Calculated properties

[r²SCAN+rVV10, harmonic] MgZn3Se4 (I-42m), element: Mg: RMS displacement of Mg along one axis at 298 K (r2SCAN) = 0.116 Å